Computed values

When TaSi5Ge6 (space group Pmm2) is calculated with PBEsol, the crystallographic density Dx is 4.781 g cm⁻³, the ⟨dNN⟩ is 2.410 Å, the length of lattice vector a is 3.889 Å, the length of lattice vector b is 11.97 Å, the c-axis lattice parameter is 5.651 Å and the average of the 4 shortest interatomic distances from the Ta site is 2.531 Å. We ran PBEsol on Sc2YLuO6 (space group P4/mmm) and found that its crystallographic density Dx is 6.005 g cm⁻³, its ⟨dNN⟩ is 2.141 Å, its length of lattice vector a is 3.962 Å, its c-axis lattice parameter is 7.924 Å and its average of the 12 shortest interatomic distances from the Lu site is 2.789 Å.